First-principles data

| Formula | Space group | System | Method | Remark | Result | experimental value |
|---|---|---|---|---|---|---|
| trigonal CdGeNBi | P3m1 | at 2 GPa | r2SCAN | - | density of states within about 0.2 eV of the Fermi energy 0.138 states/eV per atom | - |
| hexagonal CrTe | - | - | PBEsol | not the ground state | density of states within about 0.2 eV of the Fermi energy 1.248 states/eV per atom; maximum site-projected spin moment 3.325 μB | ordered moment = 2.45 μB (NiAs type, for Cr) |
| trigonal PrKH2 | P-3m1 | - | PBE | - | density of states within about 0.2 eV of the Fermi energy 1.592 states/eV per atom; Fermi-surface average of v_F 1.134 10⁵ m/s; spin polarisation near the Fermi level 67.79 %; maximum site-projected spin moment 2.305 μB | - |
| tetragonal ZnCo6GeC2 | P4/mmm | - | PBE | - | density of states within about 0.2 eV of the Fermi energy 0.566 states/eV per atom | - |
| RuO2 | I41/amd | - | PBE | - | density of states within about 0.2 eV of the Fermi energy 0.670 states/eV per atom | - |
| tetragonal TiNbPb2O6 | P4/mmm | - | AM05 | - | density of states within about 0.2 eV of the Fermi energy 0.240 states/eV per atom | - |
| hexagonal CrRuCN | P63mc | at 2.5 GPa | LDA | - | density of states within about 0.2 eV of the Fermi energy 0.699 states/eV per atom | - |
| Ti4Cr2CN | P-3m1 | - | TPSS | - | density of states within about 0.2 eV of the Fermi energy 0.596 states/eV per atom; spin polarisation near the Fermi level 7.55 %; maximum site-projected spin moment 2.394 μB | - |
| cubic RuZrBa2O6 | Fm-3m | -2% biaxial strain in the (001) plane | PBE | - | density of states within about 0.2 eV of the Fermi energy 0.261 states/eV per atom; spin polarisation near the Fermi level -95.38 %; maximum site-projected spin moment 1.385 μB; average in-plane normal stress (+ tensile, − compressive) -7.599 GPa | - |
| cubic ZnNi4Zr | F-43m | +0.8% biaxial strain in the (110) plane | vdW-DF-cx | - | density of states within about 0.2 eV of the Fermi energy 0.627 states/eV per atom; elastic strain energy 1.789 meV per atom; average in-plane normal stress (+ tensile, − compressive) 2.719 GPa | - |
| monoclinic ZrTi2VN4 | P2/m | +1% biaxial strain in the (010) plane | PBEsol | - | density of states within about 0.2 eV of the Fermi energy 0.447 states/eV per atom; spin polarisation near the Fermi level 0.41 %; maximum site-projected spin moment 0.785 μB; elastic strain energy 3.221 meV per atom; average in-plane normal stress (+ tensile, − compressive) 5.521 GPa | - |
| HfWTi2Si4 | Pm | +1.6% uniaxial strain along [100], other dimensions held | PBE | - | density of states within about 0.2 eV of the Fermi energy 0.539 states/eV per atom | - |
| Fe | Fm-3m | - | PBEsol | doubtful | density of states within about 0.2 eV of the Fermi energy 1.601 states/eV per atom; Fermi-surface average of v_F 3.788 10⁵ m/s; arithmetic mean of the Voigt and Reuss shear moduli 196.8 GPa; E_VRH 488.8 GPa; C11 471.4 GPa; C12 237.8 GPa | Fe (Im-3m): shear modulus = 80.26 GPa (298 K), Young's modulus = 211 GPa (electrolytic iron) |
| monoclinic NbTe2 | C2/m | +1.6% biaxial strain in the (001) plane, other dimensions held | PBE+D3(BJ) | - | density of states within about 0.2 eV of the Fermi energy 0.415 states/eV per atom; elastic strain energy 4.345 meV per atom; average in-plane normal stress (+ tensile, − compressive) 1.984 GPa | - |
| hexagonal TiLu2Ba | P-6m2 | - | PBE | - | density of states within about 0.2 eV of the Fermi energy 1.160 states/eV per atom; Fermi-surface average of v_F 2.726 10⁵ m/s | - |
| rhombohedral SnCdPSb | R3m | on the lattice of CdGePSb | RPBE | - | density of states within about 0.2 eV of the Fermi energy 0.393 states/eV per atom; Fermi-surface average of v_F 4.243 10⁵ m/s | - |
| Ag2NiSn | Fm-3m | - | PBE | - | density of states within about 0.2 eV of the Fermi energy 0.540 states/eV per atom; Fermi-surface average of v_F 5.953 10⁵ m/s | - |
| rock salt ZnTe | Fm-3m | - | r2SCAN | - | density of states within about 0.2 eV of the Fermi energy 0.433 states/eV per atom; Fermi-surface average of v_F 6.158 10⁵ m/s | - |
| Ni2In-type Co2Ge | - | at 20 GPa | WC | - | density of states within about 0.2 eV of the Fermi energy 0.931 states/eV per atom | - |
| tetragonal Cr2WTiC2 | P4mm | -1.5% uniaxial strain along [110] | PBEsol | - | density of states within about 0.2 eV of the Fermi energy 0.604 states/eV per atom; elastic strain energy 4.641 meV per atom; stress along the uniaxial loading direction (positive for tension) -9.224 GPa | - |
| tetragonal Y2TiGe2 | P4/mbm | - | PBE | - | density of states within about 0.2 eV of the Fermi energy 0.827 states/eV per atom; spin polarisation near the Fermi level 33.61 %; maximum site-projected spin moment 0.875 μB | - |
| hexagonal VZrN2 | P-6m2 | at 7.5 GPa | LDA | - | density of states within about 0.2 eV of the Fermi energy 0.468 states/eV per atom; Fermi-surface average of v_F 3.170 10⁵ m/s | - |
| rhombohedral Ti2SiN | R-3m | +2.25% biaxial strain in the (11-20) plane | WC | - | density of states within about 0.2 eV of the Fermi energy 0.651 states/eV per atom; Fermi-surface average of v_F 3.957 10⁵ m/s | - |
| monoclinic NiPtTi2Si4 | Pm | - | PW91 | - | density of states within about 0.2 eV of the Fermi energy 0.378 states/eV per atom | - |